Simulation summary

1. MgSb<sub>2</sub>O<sub>6</sub> (magnesium antimonate) (P4<sub>2</sub>/mnm, No. 136), neutral Mg vacancy (VMg), 36 atoms per supercell, pure elements as reference: DFT (PBE) defect formation enthalpy ΔH<sub>f</sub> 9.65 eV
2. CuIn<sub>2</sub>O<sub>4</sub> (I4<sub>1</sub>/amd, No. 141), neutral Li in an interstitial position (Li<sub>i</sub>), 28 atoms per supercell, pure elements as reference: DFT (PBEsol) defect formation enthalpy ΔH<sub>f</sub> -2.56 eV
3. TiFe (Pm-3m, No. 221), neutral Fe vacancy (VFe), 32-site supercell, μ_Ti at the Ti-rich limit: r2SCAN meta-GGA (remark: doubtful: it includes the strain energy of another functional's geometry) defect formation enthalpy ΔH<sub>f</sub> 1.11 eV
4. ordered Mg<sub>0.5</sub>Zn<sub>0.5</sub>O (Cm, No. 8), neutral Mg vacancy (VMg) (site 3 of 4), 32 atoms per supercell, pure elements as reference: r2SCAN meta-GGA (remark: doubtful: it includes the strain energy of another functional's geometry) defect formation enthalpy ΔH<sub>f</sub> 8.61 eV
5. breithauptite (nickel monoantimonide) (P6<sub>3</sub>/mmc, No. 194), neutral Ni vacancy (VNi), 48-site supercell, μ_Sb at the Sb-rich limit: DFT-LDA (remark: doubtful: it includes the strain energy of another functional's geometry) defect formation enthalpy ΔH<sub>f</sub> 0.29 eV
6. ordered Sn<sub>0.25</sub>Si<sub>0.75</sub> (R3m, No. 160), neutral Si vacancy (VSi) (next to 3 Si and 1 Sn), 28-site supercell, μ_Si at the Si-rich limit: DFT-LDA (remark: doubtful: it includes the strain energy of another functional's geometry) defect formation enthalpy ΔH<sub>f</sub> 2.56 eV
7. LiZn<sub>3</sub> (P6<sub>3</sub>/mmc, No. 194), neutral Zn antisite on the Li site (ZnLi), 24-site supercell, μ_Zn at the Zn-rich limit: r2SCAN meta-GGA defect formation enthalpy ΔH<sub>f</sub> -0.13 eV
8. PtSTe (P-3m1), neutral S-on-Pt antisite (next to 6 S), 24-atom cell, from the pure elements: PBE+D3(BJ) defect formation enthalpy ΔH<sub>f</sub> 1.61 eV